Simulation summary

Formula  Space group  Case  Functional  Result
molybdenum cobalt nickel silicide (Mo3CoNi2Si3)  Imm2  (100) facet, 7.4 Å film  BEEF-vdW  work function 4.94 eV
Bi4Se4TeS  C2/m  -  B3LYP  calculated band gap 1.24 eV
HfWC  P31m  Nb substituting for W, 11.1% Nb  r²SCAN  lattice parameter a 5.422 angstrom; c 4.972 angstrom; ⟨d_NN⟩ (dopant site, 3-fold coordination) 2.183 angstrom; per-atom volume change ΔV/V_0 0.824 %
LaN2OTa  Pmc2_1  neutral point defect V_N (4-fold site), 40-atom cell  r²SCAN  displacement d_max of the most displaced host atom 0.427 angstrom